Simulation summary

DFT-r2SCAN predicts that marcasite-type osmium diphosphide (remark: doubtful) has a hole mass (harmonic mean over directions) of 0.931 m_e.

MS2 predicts that GaBIn2P4 (P-4m2) (SL with (m, n) = (1, 1)) has a hole mass (harmonic mean over directions) of 0.230 m_e.

DFT-PBE predicts that ordered Cd0.5Mg0.25Zn0.25Te (I-4) (SL with (m, n) = (1, 1)) has a hole mass (harmonic mean over directions) of 0.233 m_e.

DFT (LDA) gives HfZrSn2S4Se4 (P3m1) (2 + 2 superlattice) a hole mass (harmonic mean over directions) of 0.614 m_e.

revPBE predicts that ordered Al0.5Ga0.5P (P-4m2) (SL with (m, n) = (4, 4)) has a hole mass (harmonic mean over directions) of 0.299 m_e.

DFT-r2SCAN predicts that AlGaP2O8 (C2) (2 + 2 superlattice) has a hole mass (harmonic mean over directions) of 3.008 m_e.

RPBE predicts that ordered Hg0.5Mg0.5Se (P63mc) has a hole mass (harmonic mean over directions) of 0.153 m_e.

PBEsol+D3(BJ) gives ordered Mg0.5Zn0.5O (P3m1) (SL with (m, n) = (1, 1)) (remark: doubtful) a hole mass (harmonic mean over directions) of 0.743 m_e.